1. RhZn2Al (space group I-4m2): r2SCAN ρλ figure of merit for basal-plane transport 11.30 10⁻¹⁶ Ω m², ρ × λ parallel to the c axis 17.98 10⁻¹⁶ Ω m²
2. WPd3 (space group I4/mmm): PBEsol ρλ figure of merit for basal-plane transport 7.886 10⁻¹⁶ Ω m², ρ × λ parallel to the c axis 24.31 10⁻¹⁶ Ω m²
3. ZnLaSi (space group P-6m2, hexagonal): r2SCAN ρλ figure of merit for basal-plane transport 17.28 10⁻¹⁶ Ω m², ρ × λ parallel to the c axis 21.44 10⁻¹⁶ Ω m²
4. Zn2Mo (space group R-3m, rhombohedral), cell parameters taken from MoPd2: r2SCAN ρλ figure of merit for basal-plane transport 8.987 10⁻¹⁶ Ω m², ρ × λ parallel to the c axis 18.14 10⁻¹⁶ Ω m²
5. Cu3Se2 (space group R32, rhombohedral): PBEsol ρλ figure of merit for basal-plane transport 19.31 10⁻¹⁶ Ω m², ρ × λ parallel to the c axis 9.297 10⁻¹⁶ Ω m², Poisson's ratio (Voigt–Reuss–Hill average) 0.377, polycrystalline longitudinal sound velocity 4.027 km s⁻¹, polycrystalline shear wave velocity 1.791 km s⁻¹, Debye characteristic temperature from elastic data 237.9 K
6. PtPd (space group P-6m2): SOGGA ρλ figure of merit for basal-plane transport 3.891 10⁻¹⁶ Ω m², ρ × λ parallel to the c axis 8.015 10⁻¹⁶ Ω m², energy per atom referenced to the CuPt-type structure 54.22 meV per atom
7. CuPtZr4 (space group I422, tetragonal): PBEsol ρλ figure of merit for basal-plane transport 17.78 10⁻¹⁶ Ω m², ρ × λ parallel to the c axis 10.54 10⁻¹⁶ Ω m², Poisson's ratio (Voigt–Reuss–Hill average) 0.393, polycrystalline longitudinal sound velocity 4.433 km s⁻¹, polycrystalline shear wave velocity 1.862 km s⁻¹, Debye characteristic temperature from elastic data 234.9 K
8. AuB (space group I4/mmm, tetragonal): BEEF-vdW ρλ figure of merit for basal-plane transport 8.055 10⁻¹⁶ Ω m², ρ × λ parallel to the c axis 22.36 10⁻¹⁶ Ω m²
9. Mo3NbTi (space group R3m, rhombohedral): PBEsol ρλ figure of merit for basal-plane transport 7.873 10⁻¹⁶ Ω m², ρ × λ parallel to the c axis 9.356 10⁻¹⁶ Ω m², Poisson's ratio (Voigt–Reuss–Hill average) 0.331, polycrystalline longitudinal sound velocity 6.096 km s⁻¹, polycrystalline shear wave velocity 3.066 km s⁻¹, Debye characteristic temperature from elastic data 408.8 K
10. molybdenum (Mo) (space group Im-3m, cubic), ε = +3% along [001], all other strain components zero: LDA ρλ figure of merit for basal-plane transport 6.215 10⁻¹⁶ Ω m², ρ × λ parallel to the c axis 6.301 10⁻¹⁶ Ω m²
11. Ba2NiCuAs2 (space group P-6m2), on the lattice of Ba2NiAuAs2: r2SCAN ρλ figure of merit for basal-plane transport 18.23 10⁻¹⁶ Ω m²
12. NiRu2Mo (space group P-6m2, hexagonal), 1.5 GPa: PBEsol ρλ figure of merit for basal-plane transport 5.390 10⁻¹⁶ Ω m², ρ × λ parallel to the c axis 6.286 10⁻¹⁶ Ω m²
13. hcp titanium, ε = +2% along [0001], all other strain components zero: r2SCAN ρλ figure of merit for basal-plane transport 13.71 10⁻¹⁶ Ω m², ρ × λ parallel to the c axis 10.57 10⁻¹⁶ Ω m², strain-induced change in total energy 4.390 meV per atom, uniaxial stress (+ tensile, − compressive) 3.852 GPa
14. ZnZrSc2N (space group P4/mmm, tetragonal): PBEsol ρλ figure of merit for basal-plane transport 25.28 10⁻¹⁶ Ω m², ρ × λ parallel to the c axis 14.62 10⁻¹⁶ Ω m², Poisson's ratio (Voigt–Reuss–Hill average) 0.205, polycrystalline longitudinal sound velocity 6.968 km s⁻¹, polycrystalline shear wave velocity 4.246 km s⁻¹, Debye characteristic temperature from elastic data 547.7 K
15. Mo2VNb (space group P4/mmm, tetragonal): r2SCAN ρλ figure of merit for basal-plane transport 6.468 10⁻¹⁶ Ω m², ρ × λ parallel to the c axis 6.261 10⁻¹⁶ Ω m²
16. ordered Sr1.5Ca0.5Cu (space group P4/mmm, tetragonal): PBEsol ρλ figure of merit for basal-plane transport 16.61 10⁻¹⁶ Ω m², ρ × λ parallel to the c axis 16.99 10⁻¹⁶ Ω m², Poisson's ratio (Voigt–Reuss–Hill average) 0.249, polycrystalline longitudinal sound velocity 3.387 km s⁻¹, polycrystalline shear wave velocity 1.957 km s⁻¹, Debye characteristic temperature from elastic data 204.5 K
17. SnNbHf (space group I4mm, tetragonal): r2SCAN ρλ figure of merit for basal-plane transport 16.59 10⁻¹⁶ Ω m², ρ × λ parallel to the c axis 10.96 10⁻¹⁶ Ω m²
18. face-centered cubic platinum, uniaxial strain ∥ [001]: +2%: WC ρλ figure of merit for basal-plane transport 3.479 10⁻¹⁶ Ω m², ρ × λ parallel to the c axis 3.555 10⁻¹⁶ Ω m², strain-induced change in total energy 2.713 meV per atom, uniaxial stress (+ tensile, − compressive) 2.416 GPa
19. AuLaSi (space group P6_3mc, hexagonal): PBEsol ρλ figure of merit for basal-plane transport 29.50 10⁻¹⁶ Ω m², ρ × λ parallel to the c axis 79.07 10⁻¹⁶ Ω m², Poisson's ratio (Voigt–Reuss–Hill average) 0.299, polycrystalline longitudinal sound velocity 4.148 km s⁻¹, polycrystalline shear wave velocity 2.219 km s⁻¹, Debye characteristic temperature from elastic data 261.1 K
20. CoHf4P (space group I422, tetragonal): PBEsol ρλ figure of merit for basal-plane transport 19.08 10⁻¹⁶ Ω m², ρ × λ parallel to the c axis 15.58 10⁻¹⁶ Ω m², Poisson's ratio (Voigt–Reuss–Hill average) 0.334, polycrystalline longitudinal sound velocity 4.175 km s⁻¹, polycrystalline shear wave velocity 2.085 km s⁻¹, Debye characteristic temperature from elastic data 269.8 K
21. LuY2Cu (space group P4/mmm), on the lattice of LaY2Cu: PBEsol ρλ figure of merit for basal-plane transport 10.98 10⁻¹⁶ Ω m², ρ × λ parallel to the c axis 30.68 10⁻¹⁶ Ω m²
22. InPt2Sc (space group P4/mmm, tetragonal): PBEsol ρλ figure of merit for basal-plane transport 8.921 10⁻¹⁶ Ω m², ρ × λ parallel to the c axis 102.2 10⁻¹⁶ Ω m², Poisson's ratio (Voigt–Reuss–Hill average) 0.359
23. Mg2ZnNi (space group P4/mmm): PBEsol ρλ figure of merit for basal-plane transport 9.264 10⁻¹⁶ Ω m², ρ × λ parallel to the c axis 9.049 10⁻¹⁶ Ω m², Poisson's ratio (Voigt–Reuss–Hill average) 0.300, polycrystalline longitudinal sound velocity 5.125 km s⁻¹, polycrystalline shear wave velocity 2.737 km s⁻¹, Debye characteristic temperature from elastic data 367.7 K
24. BaAuZn2 (space group R3m), on the lattice of BaCuZn2: PBEsol ρλ figure of merit for basal-plane transport 10.67 10⁻¹⁶ Ω m², ρ × λ parallel to the c axis 28.70 10⁻¹⁶ Ω m²
25. PdHfSc2 (space group P4/mmm, tetragonal), cell parameters taken from Sc2HfCu: r2SCAN ρλ figure of merit for basal-plane transport 9.407 10⁻¹⁶ Ω m², ρ × λ parallel to the c axis 12.96 10⁻¹⁶ Ω m²
26. WRuAl2 (space group P4/mmm): r2SCAN ρλ figure of merit for basal-plane transport 6.301 10⁻¹⁶ Ω m², ρ × λ parallel to the c axis 16.84 10⁻¹⁶ Ω m²
27. LiRh2Ti (space group P4/mmm, tetragonal), cell parameters taken from TiRh2Zn: PBEsol ρλ figure of merit for basal-plane transport 11.48 10⁻¹⁶ Ω m²
28. NbRuIr (space group P63/mmc): PBEsol ρλ figure of merit for basal-plane transport 14.16 10⁻¹⁶ Ω m², ρ × λ parallel to the c axis 11.92 10⁻¹⁶ Ω m², Poisson's ratio (Voigt–Reuss–Hill average) 0.343, polycrystalline longitudinal sound velocity 5.472 km s⁻¹, polycrystalline shear wave velocity 2.677 km s⁻¹, Debye characteristic temperature from elastic data 362.2 K
29. TiTa2W3 (space group P4/mmm): PBEsol ρλ figure of merit for basal-plane transport 5.085 10⁻¹⁶ Ω m², ρ × λ parallel to the c axis 6.362 10⁻¹⁶ Ω m², Poisson's ratio (Voigt–Reuss–Hill average) 0.370, polycrystalline longitudinal sound velocity 4.492 km s⁻¹, polycrystalline shear wave velocity 2.040 km s⁻¹, Debye characteristic temperature from elastic data 270.6 K
30. AgTaHf (space group P4/nmm, tetragonal): PBEsol ρλ figure of merit for basal-plane transport 8.082 10⁻¹⁶ Ω m², ρ × λ parallel to the c axis 17.32 10⁻¹⁶ Ω m², Poisson's ratio (Voigt–Reuss–Hill average) 0.319, polycrystalline longitudinal sound velocity 4.082 km s⁻¹, polycrystalline shear wave velocity 2.104 km s⁻¹, Debye characteristic temperature from elastic data 265.9 K
31. Al3Ir2Sc (space group P6/mmm, hexagonal): PBEsol ρλ figure of merit for basal-plane transport 14.15 10⁻¹⁶ Ω m², ρ × λ parallel to the c axis 8.248 10⁻¹⁶ Ω m², Poisson's ratio (Voigt–Reuss–Hill average) 0.281, polycrystalline longitudinal sound velocity 5.537 km s⁻¹, polycrystalline shear wave velocity 3.057 km s⁻¹, Debye characteristic temperature from elastic data 401.9 K
32. Ti2Rh (space group I4/mmm): r2SCAN ρλ figure of merit for basal-plane transport 12.92 10⁻¹⁶ Ω m², ρ × λ parallel to the c axis 22.20 10⁻¹⁶ Ω m²